First-principles data

With HSE06 + one-dimensional multiphonon theory, we obtain for a B<sub>i</sub> center in cubic boron nitride (total spin moment of 1 μB in the +2 charge state and 0 μB in the +1 charge state) (remark: one charge is never the lowest (negative U); one vibration describes it poorly; such values missed their lab check badly, and real capture can be far faster) a direct non-radiative multiphonon capture cross-section for holes at 300 K, defect initially in charge state +1 of 2e-17 cm², a direct non-radiative multiphonon capture cross-section for holes at 150 K, defect initially in charge state +1 of 2.5e-18 cm², a direct non-radiative multiphonon capture cross-section for holes at 450 K, defect initially in charge state +1 of 5.2e-17 cm², a direct multiphonon hole capture coefficient at 300 K for the defect in charge state +1 of 2.4e-10 cm³/s and a thermal activation energy of σ<sub>p</sub> near 300 K, hole capture by the defect in charge state +1 of 0.07 eV.

With r²SCAN + one-dimensional multiphonon theory with HSE06 coupling, we obtain for Rh on Ti's site in tetragonal SrTiO3 in I4/mcm (net spin 3 μB at charge +2 and 2 μB at charge +1) (remark: the carrier changes its orbital on the way; depends on the cell's size; may include a distortion of the host itself; from an extrapolated curve; other routes probably dominate; such values missed their lab check badly, and real capture can be far faster) a direct multiphonon electron capture cross-section at 300 K, charge state +2 of 5.2e-21 cm².

With HSE06 + one-dimensional multiphonon theory, we obtain for Ti on Sn's site in rutile SnO2 in P42/mnm (net spin 1 μB at charge +1 and 0 μB at charge 0) (remark: from an extrapolated curve; such values missed their lab check badly, and real capture can be far faster) a direct non-radiative multiphonon capture cross-section for holes at 300 K, defect initially in charge state 0 of 1.7e-16 cm², a direct non-radiative multiphonon capture cross-section for holes at 150 K, defect initially in charge state 0 of 9.6e-18 cm², a direct non-radiative multiphonon capture cross-section for holes at 450 K, defect initially in charge state 0 of 6.2e-16 cm², a direct multiphonon hole capture coefficient at 300 K for the defect in charge state 0 of 1.7e-09 cm³/s and a thermal activation energy of σ<sub>p</sub> near 300 K, hole capture by the defect in charge state 0 of 0.10 eV.

With HSE06 + one-dimensional multiphonon theory, we obtain for an Al<sub>i</sub> center in aluminium nitride (total magnetization (μB): 1 for q = 0, 0 for q = -1, metastable minimum for q = -1) (remark: depends on where the coupling is taken; such values missed their lab check badly, and real capture can be far faster) a direct multiphonon electron capture cross-section at 300 K, charge state 0 of 9.6e-19 cm², a direct multiphonon electron capture cross-section at 150 K, charge state 0 of 9.9e-19 cm², a direct multiphonon electron capture cross-section at 450 K, charge state 0 of 1e-18 cm², an electron capture coefficient C<sub>n</sub> at 300 K by direct multiphonon capture, initial charge state 0 of 2.1e-11 cm³/s and an E<sub>a</sub> of the electron capture cross section around 300 K, defect initially in charge state 0 of 0.00 eV.

With r²SCAN + one-dimensional multiphonon theory with HSE06 coupling, we obtain for interstitial C in zinc-blende GaAs in F-43m (net spin 2 μB at charge 0 and 1 μB at charge -1) (remark: the spin is unsure; one vibration describes it poorly; such values missed their lab check badly, and real capture can be far faster) a direct multiphonon electron capture cross-section at 300 K, charge state 0 of 7.7e-18 cm².

Calculations on Al<sub>Ga</sub>-O<sub>i</sub> in indium gallium zinc oxide in P2/m, monoclinic (ordered cation arrangement, net magnetization 1 μB (q = +1), 0 μB (q = 0)) with DD-r²SCAN + one-dimensional multiphonon theory with HSE06 coupling (remark: other routes probably dominate; such values missed their lab check badly, and real capture can be far faster) yield a direct multiphonon electron capture cross-section at 300 K, charge state +1 of 1.2e-23 cm².

Calculations on a Ta<sub>i</sub> center in gallium mononitride (total magnetization (μB): 1 for q = +4, 0 for q = +3, metastable minimum for q = +3) with r²SCAN + one-dimensional multiphonon theory with HSE06 coupling (remark: the same atoms are lower as another defect; the repulsion is overstated; such values missed their lab check badly, and real capture can be far faster) yield a direct non-radiative multiphonon capture cross-section for holes at 300 K, defect initially in charge state +3 of 5.6e-23 cm².

Calculations on Au<sub>Si</sub>-Mn<sub>i</sub> in elemental silicon (total spin moment of 3 μB in the +1 charge state and 4 μB in the 0 charge state) with HISS + one-dimensional multiphonon theory with HSE06 coupling (remark: may be a broken-symmetry spin state; from an extrapolated curve; other routes probably dominate; such values missed their lab check badly, and real capture can be far faster) yield a direct non-radiative multiphonon capture cross-section for holes at 300 K, defect initially in charge state 0 of 1.8e-20 cm².

With DD-r²SCAN + one-dimensional multiphonon theory with HSE06 coupling, we obtain for Al on Si's site next to C on Si's site in beta-Si3N4 in P63/m (net spin 2 μB at charge +1 and 1 μB at charge 0) (remark: the same atoms are lower as another defect; from an extrapolated curve; such values missed their lab check badly, and real capture can be far faster) a direct non-radiative multiphonon capture cross-section for holes at 300 K, defect initially in charge state 0 of 2.1e-15 cm².

Calculations on Sb on Y's site in cubic Y2O3 in Ia-3 (on the Y site with 6 O neighbours at a mean 2.28 Å, net spin 0 μB at charge 0 and 1 μB at charge -1, in a metastable form at charge 0) with DD-r²SCAN + one-dimensional multiphonon theory with HSE06 coupling (remark: one charge is never the lowest (negative U); one vibration describes it poorly; such values missed their lab check badly, and real capture can be far faster) yield a direct multiphonon electron capture cross-section at 300 K, charge state 0 of 1e-14 cm².

Calculations on a vacancy of O in rhombohedral LaAlO3 in R-3c (net spin 0 μB at charge +2 and 1 μB at charge +1) with DD-r²SCAN + one-dimensional multiphonon theory with HSE06 coupling (remark: other routes probably dominate; such values missed their lab check badly, and real capture can be far faster) yield a direct multiphonon electron capture cross-section at 300 K, charge state +2 of 7e-16 cm².

Calculations on a Rh<sub>Ga</sub> center in gallium monophosphide (total spin moment of 0 μB in the +2 charge state and 1 μB in the +1 charge state) with r²SCAN + one-dimensional multiphonon theory with HSE06 coupling (remark: one charge would lose its carrier to a band; such values missed their lab check badly, and real capture can be far faster) yield a direct non-radiative multiphonon capture cross-section for holes at 300 K, defect initially in charge state +1 of 5.2e-17 cm².

With HSE06 + one-dimensional multiphonon theory, we obtain for a Te<sub>O</sub> center in alpha-aluminum(III) oxide (total magnetization (μB): 1 for q = +3, 0 for q = +2, metastable minimum for q = +3) (remark: one charge is never the lowest (negative U); the repulsion is overstated; depends on where the coupling is taken; such values missed their lab check badly, and real capture can be far faster) a direct non-radiative multiphonon capture cross-section for holes at 300 K, defect initially in charge state +2 of 6.2e-22 cm², a direct non-radiative multiphonon capture cross-section for holes at 150 K, defect initially in charge state +2 of 1e-23 cm², a direct non-radiative multiphonon capture cross-section for holes at 450 K, defect initially in charge state +2 of 5.7e-21 cm², a direct multiphonon hole capture coefficient at 300 K for the defect in charge state +2 of 5e-15 cm³/s and a thermal activation energy of σ<sub>p</sub> near 300 K, hole capture by the defect in charge state +2 of 0.15 eV.

Calculations on C on O's site next to P on Si's site in alpha-quartz SiO2 in P3221 (net spin 1 μB at charge 0 and 0 μB at charge -1) with HISS + one-dimensional multiphonon theory with HSE06 coupling (remark: depends on where the coupling is taken; such values missed their lab check badly, and real capture can be far faster) yield a direct multiphonon electron capture cross-section at 300 K, charge state 0 of 2.4e-20 cm².

With HSE06 + one-dimensional multiphonon theory, we obtain for a Sb<sub>Zr</sub> center in monoclinic zirconium(IV) oxide in P2<sub>1</sub>/c, monoclinic (total spin moment of 1 μB in the 0 charge state and 0 μB in the -1 charge state) (remark: one charge is never the lowest (negative U); the host also self-traps holes; other routes probably dominate; such values missed their lab check badly, and real capture can be far faster) a direct non-radiative multiphonon capture cross-section for holes at 300 K, defect initially in charge state -1 of 6e-22 cm², a direct non-radiative multiphonon capture cross-section for holes at 150 K, defect initially in charge state -1 of 1.7e-22 cm², a direct non-radiative multiphonon capture cross-section for holes at 450 K, defect initially in charge state -1 of 3.7e-21 cm², a direct multiphonon hole capture coefficient at 300 K for the defect in charge state -1 of 3.9e-15 cm³/s and a thermal activation energy of σ<sub>p</sub> near 300 K, hole capture by the defect in charge state -1 of 0.09 eV.

With HISS + one-dimensional multiphonon theory with HSE06 coupling, we obtain for P on O's site in β-Ga2O3 in C2/m (on the O site with 3 Ga neighbours at a mean 1.91 Å, net spin 1 μB at charge +2 and 0 μB at charge +1, in a metastable form at charge +1) (remark: one charge is never the lowest (negative U); other routes probably dominate; such values missed their lab check badly, and real capture can be far faster) a direct multiphonon electron capture cross-section at 300 K, charge state +2 of 1.8e-18 cm².